{"compound": "Nb5W4", "space_group": "P-3m1", "method": "r²SCAN", "density [g/cm³]": 13.13, "energy above competing phases [meV/atom]": 4, "cohesive energy [eV/atom]": 7.15, "states at Fermi level [per eV per atom]": 0.77}
{"compound": "D03 Ta3W", "method": "r²SCAN+rVV10", "density [g/cm³]": 17.52, "energy above competing phases [meV/atom]": 23, "cohesive energy [eV/atom]": 8.40, "states at Fermi level [per eV per atom]": 0.96}